DFT results

Crystal; Space group; Functional; Remark; Formation energy referenced to the P6/mmm phases of TiB2 and VB2 [meV/atom]
Ti2VB6; R-3m, no. 166; LAK; doubtful: it includes the strain energy of another functional's geometry; 6.768